[PET-OMAD-S (machine-learned potential)] bismuth ruthenium oxide BiRuO₃ in R3c, rhombohedral, -3.6% biaxial strain in the (0001) plane: average volume per atom = 11.6 A^3/atom
[GGA-PBE] magnesium cadmium zinc oxide MgCd₃Zn₂O₆ in P3m1, trigonal, P3m1 order with 12% unlike pairs: calculated energy band gap = 0.00 eV
[PBE+D3(BJ)] Na₃AuH₄O₄ in Cm, monoclinic: calculated energy band gap = 0.16 eV
[DFT-LDA] Cu3Au-type Ag₃Au: density of states within about 0.2 eV of the Fermi energy = 0.296 states/eV per atom
[PET-MAD-S 1.6+D3(BJ) (machine-learned potential)] indium(II) telluride in P6₃/mmc, hexagonal, -3.6% biaxial strain in the (0001) plane, other dimensions held: energy relative to the unstrained structure = 23.30 meV per atom, average in-plane stress (tensile positive) = -3.174 GPa
[r²SCAN] gold chromium iron oxide AuCr₂FeO₄ in C2/m, monoclinic: density of states within about 0.2 eV of the Fermi energy = 0.281 states/eV per atom, spin polarization around the Fermi energy = 37.34 %, highest spin moment of any atom = 3.177 μB
[GFN1-xTB (tight binding)] Ge₂Si₃ in R3m, rhombohedral, +2.4% biaxial strain in the (0001) plane, other dimensions held: energy relative to the unstrained structure = 14.42 meV per atom, average in-plane stress (tensile positive) = 3.853 GPa
[GGA-PBE] WTiO4 in Pmn21, +2.4% shear strain between [010] and [001]: mean nearest-neighbor separation = 1.949 angstrom, minimum first-shell distance around O = 1.894 angstrom, longest O–neighbour distance in the first coordination sphere = 2.150 angstrom
[r²SCAN] Ga₄Sb₃Bi in P-43m, cubic, +2.4% biaxial strain in the (001) plane: density of states within about 0.2 eV of the Fermi energy = 0.013 states/eV per atom
[GGA-PBE] Al₄P₃As in R3m, rhombohedral, +4.5% shear strain between [1-100] and [0001] (remark: without LO-TO splitting): highest phonon wavenumber at q = 0 (without LO–TO splitting) = 447 cm^-1
[r²SCAN+SOC] Th3Ge2 in P4/mbm, -1.5% biaxial strain in the (001) plane: density of states within about 0.2 eV of the Fermi energy = 0.814 states/eV per atom
[GGA-PBE] lithium cobalt niobium oxide Li₂Co₃NbO₈ in R-3m, rhombohedral, -2% uniaxial strain along [1-100]: energy relative to the unstrained structure = 2.347 meV per atom, tension-positive uniaxial stress = -3.565 GPa
[HSE06@PBE] calcium hafnium tin oxide Ca₂HfSnO₆ in I4/m, tetragonal, on the lattice of Sr2HfSnO6: calculated minimum direct band gap = 5.106 eV
[PBE+D3(BJ)] TaPtS4 in P2/m: average volume per atom = 19.1 A^3/atom
[PET-OMAD-S (machine-learned potential)] W₂Se₃S in R3m, rhombohedral (remark: doubtful: it includes the strain energy of another functional's geometry): formation energy from the elements = -0.67 eV per atom
[DFT-LDA] tungsten molybdenum oxide WMoO₆ in P2₁/m, monoclinic, +2% biaxial strain in the (001) plane: average volume per atom = 13.8 A^3/atom